Calculated properties

Formula, Theory, Remark, Reaction energy (each species adsorbed separately) [eV]
"CHCHC(a) → CHC(a) + CH(a), TiN(100), N/Ti termination", RPBE//rev-vdW-DF2, not checked against measurements, 1.06
the reaction SiH3N(CH3)2* → SiH2N(CH3)2* + H* on Si-terminated TaSi2(10-12), rev-vdW-DF2, not checked against measurements, -0.44
cleavage of adsorbed SiBrI2 into adsorbed SiI2 and one Br adatom on the Si-terminated (021) face of TiSi2 in the C49 structure (lattice constants ordered a < c < b), rev-vdW-DF2, not checked against measurements; the surface itself rearranges; an adsorbate has partly split, -0.50
decomposition step of surface-bound cyclic CH(CH2CH3)CH2CH2CH2CH2 to cyclic C(CH2CH3)CH2CH2CH2CH2 plus adsorbed H on Co(0001), rev-vdW-DF2, not checked against measurements, 0.55